Calculated properties

| crystal | symmetry | case | functional | remark | result |
|---|---|---|---|---|---|
| AuCuSn₈ | C222 | - | DFT-PBE | - | density of states within about 0.2 eV of the Fermi level 0.445 states/eV per atom |
| Ir2GeSi2 | I4/mmm | +1.5% biaxial strain in the (001) plane | DFT-r2SCAN | - | density of states within about 0.2 eV of the Fermi level 0.397 states/eV per atom; energy relative to the unstrained cell 7.379 meV/atom; mean in-plane stress, positive in tension 4.639 GPa |
| CuO₂Tl | P4/mmm | at 12 GPa, started as P4mm | DFT-PBE | - | density of states within about 0.2 eV of the Fermi level 0.335 states/eV per atom; mean Fermi velocity 5.604 10⁵ m/s; enthalpy relative to the P4/mmm structure 1.43 meV/atom |
| La₂MoN₂O₂ | P6̄m2 | at 2.5 GPa | PBE+U | - | density of states within about 0.2 eV of the Fermi level 0.229 states/eV per atom; largest spin moment on one atom 0.582 μB |
| Nb2Mo2CP3 | P3m1 | - | SCAN | - | density of states within about 0.2 eV of the Fermi level 0.285 states/eV per atom |
| InGaNAs | Pm | +0.5% uniaxial strain along [010] | PBE+D4 | - | density of states within about 0.2 eV of the Fermi level 0.099 states/eV per atom |
| Fe₂PdPt | P4/mmm | -1% biaxial strain in the (100) plane | DFT-PBE | - | density of states within about 0.2 eV of the Fermi level 0.605 states/eV per atom; mean Fermi velocity 4.294 10⁵ m/s; spin polarisation near the Fermi level -49.08 %; largest spin moment on one atom 2.898 μB; energy relative to the unstrained cell 1.917 meV/atom; mean in-plane stress, positive in tension -2.392 GPa |
| AlRh₄SbZr₂ | R3̄m | +2% biaxial strain in the (0001) plane | DFT-PBE | - | density of states within about 0.2 eV of the Fermi level 0.493 states/eV per atom |
| Bi₂FeMnO₆ | R3 | +3% biaxial strain in the (0001) plane | LAK | - | density of states within about 0.2 eV of the Fermi level 0.376 states/eV per atom; spin polarisation near the Fermi level -24.90 %; largest spin moment on one atom 3.735 μB |
| HfSi₂Ti | Pmc2₁ | -3% uniaxial strain along [010] | DFT-PBEsol | - | density of states within about 0.2 eV of the Fermi level 0.257 states/eV per atom; energy relative to the unstrained cell 13.34 meV/atom; uniaxial stress, positive in tension -8.860 GPa |
| iron selenide | P4/nmm | -1.5% uniaxial strain along [110] | DFT-PBE | doubtful | density of states within about 0.2 eV of the Fermi level 0.774 states/eV per atom; mean Fermi velocity 2.427 10⁵ m/s |
| GeSiTi₂ | Pmmm | +1% biaxial strain in the (001) plane | PBE+SOC | - | density of states within about 0.2 eV of the Fermi level 0.594 states/eV per atom |
| NiPd₅Si₃ | Amm2 | - | DFT-PBEsol | - | density of states within about 0.2 eV of the Fermi level 0.224 states/eV per atom |
| MoW | Cmmm | -1.5% biaxial strain in the (010) plane | LAK | - | density of states within about 0.2 eV of the Fermi level 0.430 states/eV per atom; mean Fermi velocity 8.062 10⁵ m/s; mean in-plane stress, positive in tension -7.616 GPa |
| ThAl | Cmcm | +3.6% uniaxial strain along [100] | DFT-PBEsol | - | density of states within about 0.2 eV of the Fermi level 0.990 states/eV per atom; mean Fermi velocity 3.567 10⁵ m/s; energy relative to the unstrained cell 5.736 meV/atom; uniaxial stress, positive in tension 2.177 GPa |
| AgO | P42/mmc | - | DFT-PBEsol | - | density of states within about 0.2 eV of the Fermi level 0.439 states/eV per atom; mean Fermi velocity 3.613 10⁵ m/s; shear modulus (Hill average) 10.45 GPa; Young's modulus (Hill average) 30.49 GPa; elastic constant C11 143.7 GPa; elastic constant C12 86.92 GPa |
| MnNi₂Zr | Amm2 | - | DFT-PBEsol | - | density of states within about 0.2 eV of the Fermi level 0.778 states/eV per atom; mean Fermi velocity 2.567 10⁵ m/s; spin polarisation near the Fermi level -8.97 %; largest spin moment on one atom 3.389 μB |
| Hf₂N₅TiZr₂ | I4mm | - | DFT-PBE | - | density of states within about 0.2 eV of the Fermi level 0.352 states/eV per atom |
| Cu3Au-type InPt₃ | - | - | DFT-PBEsol | - | density of states within about 0.2 eV of the Fermi level 0.751 states/eV per atom; mean Fermi velocity 3.918 10⁵ m/s |
| Cu₄MgO₅ | I4̄m2 | - | DFT-PBE | - | density of states within about 0.2 eV of the Fermi level 0.937 states/eV per atom |
| Sr2HfRuO6 | I4/m | +2% biaxial strain in the (100) plane | PW91 | - | density of states within about 0.2 eV of the Fermi level 0.286 states/eV per atom; spin polarisation near the Fermi level -99.11 %; largest spin moment on one atom 1.338 μB |
| MoNbS₆W | Cm | +1.5% biaxial strain in the (010) plane | PBE+D3(BJ) | - | density of states within about 0.2 eV of the Fermi level 0.337 states/eV per atom; energy relative to the unstrained cell 3.070 meV/atom; mean in-plane stress, positive in tension 2.054 GPa |
| Co₂NiPt₃ | Cmmm | - | revPBE | - | density of states within about 0.2 eV of the Fermi level 1.057 states/eV per atom; spin polarisation near the Fermi level -57.26 %; largest spin moment on one atom 1.886 μB |
| Ag₆Mo | Fm3̄m | - | DFT-PBE | - | density of states within about 0.2 eV of the Fermi level 0.471 states/eV per atom; spin polarisation near the Fermi level -4.05 %; largest spin moment on one atom 2.996 μB |
| C₅Hf₂NbTi₂ | Imm2 | - | DFT-PBE | - | density of states within about 0.2 eV of the Fermi level 0.218 states/eV per atom |
| HfN₂Zr | P6̄m2 | - | DFT-r2SCAN | - | density of states within about 0.2 eV of the Fermi level 0.255 states/eV per atom; mean Fermi velocity 4.693 10⁵ m/s |
| L12 Pd3Sn | Pm-3m | on the lattice of Pd3Ga | DFT-PBEsol | doubtful | density of states within about 0.2 eV of the Fermi level 0.224 states/eV per atom |
| L12 Ir₃Ta | - | +0.75% biaxial strain in the (001) plane | DFT (LDA) | - | density of states within about 0.2 eV of the Fermi level 0.383 states/eV per atom; mean Fermi velocity 5.949 10⁵ m/s |
| AlBi₂Ga | P3m1 | -2.4% uniaxial strain along [0001] | DFT (LDA) | doubtful: the k-mesh, or the interpolation on it, may be too coarse | density of states within about 0.2 eV of the Fermi level 0.050 states/eV per atom |
| Ge₂Ni₃PdSi₂ | Pm | - | DFT-PBE | - | density of states within about 0.2 eV of the Fermi level 0.297 states/eV per atom |
| Ca2WN2 | C2/m | +1.5% biaxial strain in the (100) plane | DFT-PBE | - | density of states within about 0.2 eV of the Fermi level 0.422 states/eV per atom; energy relative to the unstrained cell 3.665 meV/atom; mean in-plane stress, positive in tension 2.380 GPa |
| Al₂AuCoGa₂ | R3̄m | - | DFT-PBE | - | density of states within about 0.2 eV of the Fermi level 0.516 states/eV per atom |